Crystal	Symmetry	Case	Method	Remark	Result
PtAu4	I4/m	+1.5% biaxial strain in the (100) plane	r2SCAN	-	lowest zone-centre optic mode frequency (negative when imaginary) 73.53 cm⁻¹
SnPtS2Te2	P3m1	-	rVV10	doubtful: it relaxed to a cell whose proportions differ from the given one's by over 8%	lowest zone-centre optic mode frequency (negative when imaginary) 26.81 cm⁻¹
Be2Sn2P3As	C2	under biaxial strain of -2.4% in the (001) plane	r2SCAN	-	lowest zone-centre optic mode frequency (negative when imaginary) 97.23 cm⁻¹
Rh2AuAl	P4/mmm	-	WC	-	lowest zone-centre optic mode frequency (negative when imaginary) 68.26 cm⁻¹
MnGaGe	P4/nmm	under biaxial strain of -1.2% in the (100) plane	PET-OMat-S (machine-learned potential)	-	lowest zone-centre optic mode frequency (negative when imaginary) 82.67 cm⁻¹
MgLaPd2Ge2	P-3m1	-	SevenNet-l3i5 (machine-learned potential)	-	lowest zone-centre optic mode frequency (negative when imaginary) 69.77 cm⁻¹
CsTlTeSe4	Cm	-	PBEsol	-	lowest zone-centre optic mode frequency (negative when imaginary) 28.69 cm⁻¹
SrMg2Pd	R3m	-	PBEsol	-	lowest zone-centre optic mode frequency (negative when imaginary) 80.96 cm⁻¹
In4NPAs2	R3m	-	PBEsol	-	lowest zone-centre optic mode frequency (negative when imaginary) 32.86 cm⁻¹
AgPdCuSn	I-4m2	-	MACE-MPA-0 (machine-learned potential)	-	lowest zone-centre optic mode frequency (negative when imaginary) 83.90 cm⁻¹
CuSn2As3	Cc	-	r2SCAN	-	lowest zone-centre optic mode frequency (negative when imaginary) 47.16 cm⁻¹
TiHg	Pmma	-	PBEsol	-	lowest zone-centre optic mode frequency (negative when imaginary) 65.05 cm⁻¹
Cu3PSe4	P-43m	(001)-plane biaxial strain: +1%, cell clamped out of plane	SevenNet-l3i5 (machine-learned potential)	-	lowest zone-centre optic mode frequency (negative when imaginary) 40.55 cm⁻¹
beta-SnTe	-	uniaxially strained by -2.25% along [001]	AM05	-	lowest zone-centre optic mode frequency (negative when imaginary) 23.05 cm⁻¹
Ag2HgGeSe2Te2	Fmm2	-	PBEsol	-	lowest zone-centre optic mode frequency (negative when imaginary) 12.28 cm⁻¹
W8NbMo	P-1	-4.5% biaxial strain in the (001) plane, other dimensions held	PBEsol	-	lowest zone-centre optic mode frequency (negative when imaginary) 149.6 cm⁻¹
BeZnS2	P-4m2	at 1.5 GPa	PBEsol	-	lowest zone-centre optic mode frequency (negative when imaginary) 143.4 cm⁻¹; lattice thermal conductivity at 300 K, averaged over x, y and z 32.38 W m⁻¹ K⁻¹; 300 K lattice thermal conductivity (LTC) transverse to the c axis 36.29 W m⁻¹ K⁻¹; lattice contribution to the c-axis thermal conductivity at 300 K 24.57 W m⁻¹ K⁻¹; isotopically pure lattice thermal conductivity κ_pure at 300 K, averaged over x, y and z 36.07 W m⁻¹ K⁻¹
LuInSe2	R3m	under biaxial strain of +1% in the (0001) plane	PBEsol	-	lowest zone-centre optic mode frequency (negative when imaginary) 45.19 cm⁻¹
Ni7Al	I4/mmm	-	EAM (force field)	-	lowest zone-centre optic mode frequency (negative when imaginary) 159.5 cm⁻¹
SnZr3STe7	P3m1	under biaxial strain of -1.2% in the (0001) plane	rVV10	-	lowest zone-centre optic mode frequency (negative when imaginary) 12.91 cm⁻¹
Ba2CrSbO6	Fm-3m	under biaxial strain of +1.5% in the (111) plane	N12	-	lowest zone-centre optic mode frequency (negative when imaginary) 73.22 cm⁻¹
Ba2MgO3	Immm	-	rigid-ion Morse (force field)	-	lowest zone-centre optic mode frequency (negative when imaginary) -230.7 cm⁻¹
InAuSb2	P-4m2	keeping the InGaSb2 lattice	PET-OMat-S (machine-learned potential)	-	lowest zone-centre optic mode frequency (negative when imaginary) 22.93 cm⁻¹
In3GaSe2S2	R3m	under uniaxial strain of +3% in the [11-20] direction, other dimensions fixed	rVV10	-	lowest zone-centre optic mode frequency (negative when imaginary) 18.98 cm⁻¹